| Compound | Case | Functional | Remark | Result |
|---|---|---|---|---|
| atomic F adsorbed on bare 4H-SiC(11-20) | coverage 0.93 per nm² | rev-vdW-DF2//r²SCAN+rVV10 | the same calculation in r2SCAN+rVV10 missed its lab check | adsorption energy, negative when adsorption is favourable -5.44 eV; ΔE_ads relative to ½ F2(g) -4.26 eV |
| CF2 adsorbed on the clean W(110) surface | not dissociated, surface concentration 0.88E14 cm-2 | rev-vdW-DF2 | the same calculation in r2SCAN+rVV10 missed its lab check; at best metastable, as a reacted form is lower in r2SCAN+rVV10 | adsorption energy, negative when adsorption is favourable -2.50 eV |
| SiMe3Cl adsorbed on bare bixbyite Y2O3(111) | coverage 0.52 per nm², intact | r²SCAN+rVV10 | not checked against measurements; at best metastable, as a reacted form is lower in r2SCAN+rVV10 | adsorption energy, negative when adsorption is favourable -1.08 eV |
| InMe3 adsorbed on α-cristobalite SiO2(101) with 4.9 Si-CH3 per nm² | coverage 0.61 per nm², intact | HSE06-D3//r²SCAN+rVV10 | not checked against measurements | adsorption energy, negative when adsorption is favourable -0.56 eV |
| CoCp2 adsorbed on Si0.5Ge0.5(100)-(2×1), with one Cl on each dimer atom | not dissociated, surface concentration 0.82E14 cm-2 | HSE06-D3//r²SCAN+rVV10 | not checked against measurements; the program warned about an electronic state; the gap nearly closes, so it's sensitive to the cell and method; one random arrangement of the alloy | adsorption energy, negative when adsorption is favourable -0.64 eV |
| SiMe2(NMe2)2 adsorbed on bare rutile SnO2(110) | not dissociated, surface concentration 0.78E14 cm-2 | rev-vdW-DF2//r²SCAN+rVV10 | not checked against measurements; depends on the slab's thickness; at best metastable, as a reacted form is lower in r2SCAN+rVV10 | adsorption energy, negative when adsorption is favourable -1.85 eV |
| Co(tmeda)Cl2 adsorbed on Al/Co-terminated CoAl(110) | tmeda: tetramethylethylenediamine | RPBE//rev-vdW-DF2 | the same calculation in rev-vdW-DF2 missed its lab check; may include the slab's own magnetism; some starts fell apart, so it may be short-lived | surface binding energy of the adsorbate, Eb (negative if bound) -0.16 eV; formation energy with Co(s), CH4(g), NH3(g), HCl(g) and H2(g) as reference species 6.50 eV |
| iPrOH adsorbed on fluorinated β-Ga2O3(010), with 2.9 terminal F and 8.7 bridging F per nm² | not dissociated, surface concentration 0.73E14 cm-2 | RPBE-D3//r²SCAN+rVV10 | not checked against measurements; the surface is metastable, as it has a lower form; a bond of the surface opens | adsorption energy, negative when adsorption is favourable -1.51 eV |
| cyclo[C(CHCH3)CHCHCHCH]* on Si-terminated IrSi(011) (lattice axes b < a < c) | - | r²SCAN+rVV10//rev-vdW-DF2 | the same calculation in rev-vdW-DF2 missed its lab check | surface binding energy of the adsorbate, Eb (negative if bound) -2.66 eV; ΔEf [CH4(g)/H2(g) reference] 6.68 eV |
| CO adsorbed on the Ir(111) surface with 5.8 preadsorbed CO per nm² | 1.03 nm² surface supercell | r²SCAN+rVV10//rev-vdW-DF2 | the same calculation in rev-vdW-DF2 missed its lab check on clean surfaces | surface binding energy of the adsorbate, Eb (negative if bound) -2.19 eV; change in adsorption energy relative to the clean surface (positive = weaker binding) 0.24 eV |
| tmeda adsorbed on Co/Si-terminated CoSi(100) | tmeda: tetramethylethylenediamine | rev-vdW-DF2 | this method missed its lab check | surface binding energy of the adsorbate, Eb (negative if bound) -2.02 eV; formation energy relative to CH4(g), NH3(g) and H2(g) 3.73 eV |
| HNMe2 adsorbed on amorphous Al2O3 with 7.2 OH per nm² | not dissociated, surface concentration 0.90E14 cm-2 | RPBE-D3//r²SCAN+rVV10 | not checked against measurements; one small patch, and a learned potential made the glass; the surface is metastable, as it has a lower form | adsorption energy, negative when adsorption is favourable -1.40 eV |